First-principles data

calcium magnesium metasilicate diopside, Ca_Mg defect, under the most favorable growth conditions for the defect; r2SCAN with HSE06 band edges; formation energy with Fermi level in mid gap: 0.79 eV
Cu2InAlSe4 in I-42m; r2SCAN meta-GGA; hole polaron mass: 0.74 m_e
Ba2IrSi in R3m, 193Ir Mössbauer spectrum; r2SCAN+rVV10; quadrupole splitting (Ir): 3.79 mm/s; field gradient Vzz (Ir): 24.5 ×10²¹ V/m²; field gradient's asymmetry (Ir): 0.00
MoS2Cl3 in P21/c; HSE06 hybrid DFT; theoretical least direct gap: 2.23 eV